LaAlPAs in R3m was studied in DFT-HSE06, where its calculated smallest direct gap equals 1.957 eV and its hole effective mass (harmonic mean over directions) equals 0.341 m_0.

ordered Hg₀.₅Zn₀.₅Te in I4̄2d (under an applied pressure of 3 GPa) was studied in DFT-PBEsol, where its lowest optical-branch frequency at the BZ center (negative for an imaginary mode) equals 20.86 cm^-1.

the lithium barium silver bromide LiBa₂AgBr₆ in R3 was studied in mBEEF, where its calculated smallest direct gap equals 3.948 eV.

BaMg2O3 in Immm was studied in DD-r2SCANH, where its calculated smallest direct gap equals 6.334 eV.

the titanium vanadium boride Ti₂VB₆ in P6/mmm was studied in DFT-PBEsol, where its bulk modulus equals 276 GPa.

BaMg3La2 in P4/mmm (-4.5% uniaxial strain along [110]) was studied in DFT-r2SCAN, where its lattice constant a equals 3.954 Å, its c lattice constant equals 12.97 Å, its D_calc equals 3.998 g/cc, its average nearest-neighbor distance ⟨dNN⟩ equals 3.446 Å, its shortest center-to-vertex distance in the Mg coordination polyhedron equals 3.373 Å and its maximum first-shell Mg–neighbour separation r_max equals 3.983 Å.

RhCuAl₆ intermetallic in Fm3̄m was studied in PET-OMAD-S (machine-learned potential), where its lowest optical-branch frequency at the BZ center (negative for an imaginary mode) equals 93.39 cm^-1.

ordered Mg₀.₂₅Cd₀.₇₅ in I4/mmm (lattice parameters set to MgAg₃ values) was studied in DFT-r2SCAN, where its basal-plane resistivity due to electron-phonon scattering at 300 K equals 3.465 μΩ cm, its phonon-limited resistivity along the c axis at 300 K equals 3.667 μΩ cm, its total EPC strength λ equals 0.240 and its electronic mean free path at T = 300 K equals 26.65 nm. Experiment gives unstrained Mg0.25Cd0.75 (ordered hcp, P63/mmc) an electron–phonon coupling constant of 0.33 (approximate, from point-contact EPI function, point-contact spectroscopy).

Within DFT-PBEsol, TlSeS in P2₁/c is found to have a lowest optical-branch frequency at the BZ center (negative for an imaginary mode) of 23.70 cm^-1.

Within WC, the gold aluminum sulfide AuAlS₂ in P2/c is found to have a calculated band gap Eg of 0.46 eV.

YTiZr intermetallic in P3m1 was studied in DFT-PBEsol, where its mean ρ0 × λ over crystal directions equals 9.735 10⁻¹⁶ Ω m², its basal-plane resistivity scaling figure of merit (ρ0λ) equals 9.213 10⁻¹⁶ Ω m², its ρλ product along [001] equals 10.98 10⁻¹⁶ Ω m², its Poisson's ratio from the Hill-averaged bulk and shear moduli equals 0.352, its longitudinal wave velocity of the polycrystalline aggregate equals 4.265 km/s and its speed of sound (shear waves, polycrystal) equals 2.037 km/s.

V₃In intermetallic in Pm3̄n was studied in DFT (LDA) (remark: doubtful), where its volume equals 14.3 Å³/atom.

Within DFT-r2SCAN, HgCdSSe in P6₃mc is found to have a lowest optical-branch frequency at the BZ center (negative for an imaginary mode) of 19.32 cm^-1.

Within DFT-r2SCAN, ordered HfS₁.₂₅Te₀.₇₅ in P3m1 (lattice parameters set to Ti₄S₅Te₃ values) is found to have a density of electronic states g(E) within roughly 0.4 eV on either side of the Fermi level of 0.257 states/eV per atom.

YNi₃Zn₂ intermetallic in Cmmm was studied in HISS, where its calculated band gap Eg equals 0.00 eV.

Within DFT-PBEsol, the zirconium hafnium nickel silicide ZrHfNiSi₃ in Amm2 is found to have a volume of 15.8 Å³/atom.

Within DFT-HSE06, HfZr₅Rh₄Cu₂ intermetallic in I4mm ((110) plane strained biaxially by +4.5%) is found to have a density of electronic states g(E) within roughly 0.4 eV on either side of the Fermi level of 0.631 states/eV per atom, an E(ε) − E(0) of 20.92 meV/atom and a mean in-plane stress σ∥ (positive = tensile) of 4.681 GPa.

Within DFT-r2SCAN, the calcium hafnium oxide Ca₂Hf₃O₈ in C2/m (sheared by +2.25% between the [100] and [010] axes) is found to have a lowest optical-branch frequency at the BZ center (negative for an imaginary mode) of 88.51 cm^-1, a relative permittivity εr (electronic contribution, averaged over directions) of 3.601 and a long-wavelength index of refraction (isotropic average) of 1.898.

Within PET-MAD-S 1.6 (machine-learned potential), the scandium aluminum nitride Sc₂AlN₃ in P3̄m1 is found to have an average lattice thermal conductivity at 300 K of 22.82 W/m·K, a κL (⊥ c, 300 K) of 22.32 W/m·K, a lattice thermal conductivity κL along c at 300 K of 23.83 W/m·K and a directionally averaged lattice thermal conductivity at 300 K without isotope scattering of 22.83 W/m·K.

Within DFT-PBEsol, NaLi2As in Fm-3m is found to have a heat of formation of -0.60 eV per atom.

LiFeF6 in P312 was studied in DFT-PBEsol, where its volume equals 11.2 Å³/atom.

Within AM05, Pd3In in Immm is found to have a density of electronic states g(E) within roughly 0.4 eV on either side of the Fermi level of 0.587 states/eV per atom.

Within DFT-r2SCAN, Ti2V3Fe in R-3m is found to have a D_calc of 6.010 g/cc, an average nearest-neighbor distance ⟨dNN⟩ of 2.538 Å, a lattice constant a of 5.033 Å, a c lattice constant of 11.50 Å and a mean distance d_avg of the 6 nearest atoms from the Fe site of 2.405 Å.

W2SO5 in P4mm (+1.5% biaxial strain in the (110) plane, other dimensions held) was studied in AM05, where its calculated smallest direct gap equals 0.594 eV.

magnesium indium selenide (MgIn₂Se₄) in P4̄2m was studied in DFT-r2SCAN, where its elastic stiffness coefficient c33 equals 44.47 GPa, its elastic stiffness coefficient c44 equals 23.75 GPa, its Poisson's ratio from the Hill-averaged bulk and shear moduli equals 0.284, its longitudinal wave velocity of the polycrystalline aggregate equals 3.515 km/s, its speed of sound (shear waves, polycrystal) equals 1.930 km/s and its θD from elastic constants equals 209.3 K.

Within DFT-HSE06, the magnesium mercury germanide Mg₂HgGe in Fm3̄m (remark: doubtful: it includes the strain energy of another functional's geometry) is found to have a heat of formation of -0.15 eV per atom.

orthorhombic vanadium pentoxide in Pmmn (uniaxially strained by +3% along [010]) was studied in DFT-PBEsol, where its lowest optical-branch frequency at the BZ center (negative for an imaginary mode) equals 66.47 cm^-1.

Within DFT-HSE06, CaHfNi₂ intermetallic in P4/mmm is found to have a heat of formation of -0.26 eV per atom.

Within DFT-PBEsol, NaBC in P-6m2 is found to have a lowest optical-branch frequency at the BZ center (negative for an imaginary mode) of 220.0 cm^-1.

the rubidium silver germanide RbAgGe₂ in P4/mmm was studied in DFT-HSE06, where its calculated band gap Eg equals 1.03 eV.

Within DFT-r2SCAN, MoAu₆Zn intermetallic in P4/mmm is found to have a density of electronic states g(E) within roughly 0.2 eV on either side of the Fermi level of 0.380 states/eV per atom, a spin polarisation of the electronic states near the Fermi level of -32.56 % and a max. atomic spin moment ms of 2.918 μ_B.

Within DFT (LDA), Rb₂MgGeO₄ in I4̄ is found to have a calculated band gap Eg of 3.55 eV.